{"formula": "amorphous HfO2 film surface with an areal OH density of 6.7/nm²", "case": "reaction [C6H6N]* + Hf(OiPr)4 → OiPr* + [C6H6N]Hf(OiPr)3 (Hf(OiPr)4 = tetraisopropoxohafnium) at a full inhibitor layer of aniline (bound by aniline + OH* → C6H6N* + H2O; 4.2 per nm²), slab cell with a surface area of 1.19 nm²", "xc": "ωB97M-V//r2SCAN+rVV10", "remark": "not checked against measurements; one patch of a glass that a learned potential made; the separated products may be too high", "reaction energy (from the separated reactants to the separated products) [eV]": 0.62}
{"formula": "clean (100) surface of TiN", "case": "reaction [C4H9S]* + TiBr4 → Br* + [C4H9S]TiBr3 at a full inhibitor layer of butanethiol (bound by BuSH → C4H9S* + ½ H2; 5.6 per nm²), less one molecule per cell,, slab cell with a surface area of 1.78 nm²", "xc": "rev-vdW-DF2//r2SCAN+rVV10", "remark": "not checked against measurements; in the adsorbed product the ligand only bridges to the surface; other bonds change too; the reference layer relaxed to a lower form", "reaction energy (from the separated reactants to the adsorbed products) [eV]": -0.03}